Calculated properties

Within G0W0 from r2SCAN + r2SCAN relaxation energies, Au on Ti's site in anatase TiO2 (I41/amd) (remark: spin-orbit coupling matters here, and is left out; less sure for a partly filled d or f shell; the host's gap is unsure; not converged with the cell's size; not checked against measurements) is found to have a transition level ε(1-/3-) measured from the VBM of 2.45 eV.
V_O + 2 H near the amorphous SiO2/amorphous InGaZnO4 interface, model 2 (1.3 Å into the amorphous InGaZnO4 from interface 2) was studied in DFT-HSE06 (remark: one site in one model; one charge is only metastable; the glass itself may hold the carrier; this method missed its lab check), where its +2/0 trap level above the valence band edge of amorphous InGaZnO4 equals 3.44 eV.
Within HSE06 ΔSCF on r2SCAN geometries, the H interstitial (H_i) in calcium difluoride (Fm-3m, no. 225) (charge +1, atom: F with 1 H at 1.13 Å, 1 F at 2.26 Å and 4 Ca at 2.51 to 2.55 Å, 1.1 Å from the defect) (remark: such values missed their lab check, which had only other elements) is found to have a F 1s core-level binding energy shift from the defect-free crystal of 2.83 eV.
A surface Si atom (bonded to 2 Si and 4 Ti, and to C of the adsorbate; level with the adsorbate-free surface's top heavy atom) beside intact adsorbed HCOOH on clean C54-TiSi2(001) (coverage 0.64 per nm²) was studied in r2SCAN+rVV10 (remark: the thin slab distorts; the surface is metastable, as it has a lower form), where its length of the shortest silicon–silicon bond equals 2.51 Å, its length of the longest silicon–silicon bond equals 2.52 Å, its min. Si-Ti bond distance equals 2.62 Å, its largest bonded Si–Ti distance equals 2.92 Å and its silicon–carbon bond distance to the adsorbate equals 1.96 Å.
A Ga atom (bonded to 4 O; to 5 O without the defect; 2.24 Å from the defect) at an O vacancy holding one H (charge -1; as H on metal; the missing O was bonded to 1 In, 2 Ga and 1 Zn; nearest metals Ga at 2.0 Å, Zn at 2.0 Å, Ga at 2.2 Å, In at 2.4 Å and Zn at 3.3 Å) in InGaZnO4 in the amorphous phase was studied in DFT-r2SCAN (remark: such values missed their lab check; a learned potential made the glass; it may ionize in a larger cell; metals trap two of the electrons, and in HSE06 such forms are almost never as stable as charge +1), where its gallium-71 quadrupolar coupling C_Q equals 18.6 MHz and its quadrupole asymmetry parameter η equals 0.48.
Within r2SCAN+rVV10, the reaction Hf(NMe2)4 → Hf(NMe2)3* + NMe2* (dissociative adsorption) on unpassivated a-HfO2 surface (1.19 nm² cell) (remark: one patch of a glass that a learned potential made; the saddle covers only a later part of the step; the saddle may be that of another motion) is found to have a TS bond length of the new Hf-O bond of 1.99 Å, a TS bond length of the new N-Hf bond of 2.11 Å and a saddle-point distance R(Hf···N) of the bond broken in the reaction of 3.40 Å.
The etch step (*O)3GeF + HF(g) + H2O(g) → (*O)2GeF2 + *OH + H2O(g) (HF breaking the Ge-O back bond, with H2O as the proton's relay; Ge in place of the reacting Si atom) on (101)-oriented α-cristobalite SiO2 with 4.9 single surface silanol groups per square nanometer (1.63 nm² cell) was studied in HSE06-D3(BJ)//r2SCAN+rVV10, where its calculated band gap of the thin slab before the reaction step, including surface states equals 7.52 eV, its HOMO level of the slab before the etch step (E_vac = 0) equals -9.23 eV and its position of the slab's lowest empty level prior to reaction, with the vacuum level set to zero equals -1.71 eV.
Within optB88-vdW//r2SCAN+rVV10, the reaction Mo(CO)6 → Mo(CO)5* + CO at a full inhibitor layer of HCOOH (bound by HCOOH + NH2* → CHO2* + NH3; 4.3 per nm²) on a-Si3N4 with 4.3 NH2/nm² and 4.3 NH/nm² (1.16 nm² cell) (remark: not checked against measurements; its edge-sharing tetrahedra may be unusually reactive; one patch of a glass that a learned potential made; the slab has a lower form) is found to have a reaction energy to the adsorbed products, relative to the separated reactants of 0.29 eV.
the gas-phase reaction Ru(EtCp)Me(CO)2 + H2 → Ru(EtCp)H(CO)2 + CH4 was studied in transition-state theory on CCSD(T)//PBE0-D3(BJ) (remark: not checked against measurements; oxidative addition wasn't searched), where its log10 of the effective first-order rate constant in s⁻¹ for 100 Pa of coreactant at 200 °C equals -18.7, its log10 of the effective first-order rate constant in s⁻¹ for 100 Pa of coreactant at 300 °C equals -14.7 and its log10 of the effective first-order rate constant in s⁻¹ for 100 Pa of coreactant at 400 °C equals -11.8.
Within scalar-relativistic r2SCAN, the isolated neutral Sc–Zr diatomic system (lowest electronic state found, positive if the Zr end is positive) is found to have a permanent dipole moment (PDM) at R = 0.25 Å of 1.92 D, a permanent dipole moment (PDM) at R = 0.3 Å of 1.88 D, a permanent dipole moment (PDM) at R = 0.35 Å of -0.30 D, a permanent dipole moment (PDM) at R = 0.4 Å of -1.07 D, a permanent dipole moment (PDM) at R = 0.45 Å of -2.09 D and a permanent dipole moment (PDM) at R = 0.5 Å of 1.46 D.
Within r2SCAN+rVV10, one H2 molecule in borosilicate glass with an atomic ratio B:Si = 4:15 (modeled as Si30B8O72) (at one cell's bottleneck, in a ring of 6 Si, 2 B and 8 O atoms, centred 2.05 Å from the nearest atom of the undisturbed glass, closest contact H to O 2.11 Å, at the transition state) (remark: the glass is a bond-switching model) is found to have a net molecular charge (Bader) of 0.00 e, a bond length of the molecule of 0.738 Å, a Δr_max of the host atoms of 0.29 Å and a distortion energy of the glass matrix of 0.16 eV.
Si migration by the interstitial mechanism in wurtzite ZnO (P63mc) (path: the lowest for long-range travel within one plane, charge +4) was studied in DFT-r2SCAN (remark: a rival form or path lies close; not checked against measurements), where its migration volume ΔVm = ∂Em/∂P equals 11.8 Å³, its strain derivative of the migration barrier for biaxial strain in the (001) plane (tensile positive) equals -43 meV/%, its lower limit over orientations of the slope of hopping barrier versus tensile strain, uniaxial loading along [100] equals -58 meV/% and its maximum strain derivative of the migration barrier over orientations, uniaxial stress along [100] (tensile strain positive) equals 14 meV/%.